r²SCAN predicts that Nb4WBe2Si (space group I4/mcm, tetragonal) has a calculated electronic band gap of 0.00 eV.
r²SCAN predicts that Ge3As4 (space group I-42m, tetragonal) has a bulk modulus of 51 GPa.
r2SCAN+rVV10 predicts that AgCuHgSnTe4 (space group I-4, tetragonal) has a mean atomic volume of 31.4 Å³/atom.
r2SCAN+rVV10 predicts that ordered Hf2W0.5Mo0.5Te2 (space group Cmmm, orthorhombic) has a calculated density of 10.76 g/cm³, a decomposition energy (negative if stable) of 91 meV per atom, a cohesive energy of 5.69 eV/atom and a density of states at the Fermi energy of 0.42 per eV per atom.
r2SCAN+rVV10 gives GeSb2O5 (space group Cmc21) (remark: with spin-orbit coupling) a decomposition energy (negative if stable) of 61 meV per atom.
an optimally tuned hybrid with spin-orbit coupling predicts that Sr2Br3F13 (space group P-1, triclinic) has a calculated electronic band gap of 9.28 eV.
HSE06 gives CsIr3Te8 (space group P-1, triclinic) a calculated electronic band gap of 0.44 eV.
r²SCAN gives rutile SnO2 (space group P42/mnm) a κL along the highest-κ direction at 300 K (r2SCAN, BTE) of 59.90 W m⁻¹ K⁻¹.